Calculated properties

crystal & space group & system & method & result \\
\hline
DyGd$_{2}$Co$_{7}$C$_{2}$ & P6$_{3}$/mmc & - & PBE+U & cell length a 5.071 Å; c lattice constant 13.99 Å \\
Al$_{3}$As$_{2}$Sb & Imm2 & (001) plane strained biaxially by +1% & PBEsol & cell length a 4.175 Å; lattice constant b 12.52 Å; c lattice constant 5.774 Å; mass density 3.881 g/cm^3; ⟨d$_{NN}$⟩ 2.499 Å; shortest center-to-vertex distance in the As coordination polyhedron 2.470 Å \\